First-principles data

Compound  System  Method  Remark  Sole stable charge state within the Si$_{0.75}$Ge$_{0.25}$ band gap [e]
Si dangling bond (backed by three O) with added SH near the interface of SiO2 on Si0.75Ge0.25(110) strained to Si  4.3 Å into the amorphous SiO2 from interface 2  HISS  one site in one model; shallow levels aren't counted; a lower structure may be missing  0.00